DFT results

## CaPt3Si (I4mm, #107)
HSE03 results
density of states within about 0.2 eV of the Fermi level: 0.207 states/eV per atom

## ThCr2Si2-type LaCo2Si2 (I4/mmm, #139), substitutional Pt on the Co site (Pt_Co), substitution level 1/10
r²SCAN results
lattice constant a: 3.966 Å
lattice constant c: 10.31 Å
mean distance from the doped site to its 4 nearest neighbours: 2.401 Å
change in volume per atom: 1.347 %

## Co3AgCu2(11-20) (P3m1, #156), film 6.4 angstroms in thickness
optB88-vdW results
net magnetic moment: 0.86 μB/atom

## La3MnGa3Ge2 (P-62m), (10-10) surface, 12.4 Å film
PBEsol+DMFT results
remark: not the ground state
calculated band gap: 0.00 eV

## Sr2InAs2 (Cmc2_1, #36)
r²SCAN results
remark: doubtful
density of states within about 0.2 eV of the Fermi level: 0.301 states/eV per atom

## Tl2Cu2ZrS4 (C2/m, #12)
HSE06 results
shortest distance between two atoms: 2.308 Å

## Ba2ScPd4Sb3 (C222, #21), substitutional Sr on the Ba site (Sr_Ba), substitution level 1/6
r²SCAN results
density of states within about 0.4 eV of the Fermi level: 0.531 states/eV per atom

## Hf2Zr3NbN6 (P4mm)
PBEsol results
density of states within about 0.4 eV of the Fermi level: 0.338 states/eV per atom

## Pd8Au3 (C2/m)
MACE-MPA-0 (machine-learned potential) results
shear modulus (Hill average): 45.04 GPa
Young's modulus (Hill average): 122.5 GPa
Poisson's ratio (Hill average): 0.359
longitudinal speed of sound in a polycrystal: 3.911 km/s
transverse speed of sound in a polycrystal: 1.832 km/s
elastic Debye temperature: 242.5 K

## Y3Pt4Ge4 (C2/m, #12), neutral interstitial Y (Y_i), simulation box of 33 atoms
r²SCAN results
density of states within about 0.4 eV of the Fermi level: 0.351 states/eV per atom

## Cd8SSeTe6 (Cm, #8)
HSE06 results
calculated widest gap near the Fermi level: 1.113 eV
calculated gap between filled and empty levels: 1.113 eV

## La2NiPtO6 (P21/c)
r²SCAN results
shortest distance between two atoms: 2.030 Å